Simulation summary

[LDA] tetragonal Ga1 Pd1 Rh1 Zn1(110) (P4mm, #99), 10.7 Å film: electron work function = 5.14 eV